Calculated properties

When missing O atom near the interface of amorphous La₂O₃ with amorphous SiO₂ (3.3 Å from interface 2 in a-SiO₂, coordinated by 2 Si) is calculated with TASK (remark: one site in one model; a metastable level in HSE06; a nearby site is lower; a lower state of another sort isn't counted; the same calculation in HSE06 missed its lab check), the +2/+1 trap level above the valence band edge of amorphous La₂O₃ is 1.11 eV.